With r²SCAN, we obtain for H interstitial in amorphous In-Ga-Zn-O (In:Ga:Zn = 3:1:2) (mean value over the sites) (remark: a learned potential made the glass; not checked against measurements; some of its traps are shallow in r2SCAN, and may ionise in a larger cell) an energy as a hydroxyl beside two trapped electrons less that as a hydride (charge -1) of -0.24 eV.

With HSE06 (relaxed in HSE06), we obtain for H at an interstitial site in a-InGaZnO4 (mean value over the sites) (remark: a learned potential made the glass; not checked against measurements; some of its traps are shallow in r2SCAN, and may ionise in a larger cell) an energy as a hydroxyl beside two trapped electrons less that as a hydride (charge -1) of -0.35 eV.

Calculations on H interstitial in an amorphous In-Ga mixed oxide (In:Ga = 2:1 by moles of metal) (mean value over the sites) with DD-PBE0 (remark: a learned potential made the glass; not checked against measurements; some of its traps are shallow in r2SCAN, and may ionise in a larger cell) yield an energy as a hydroxyl beside two trapped electrons less that as a hydride (charge -1) of -0.17 eV.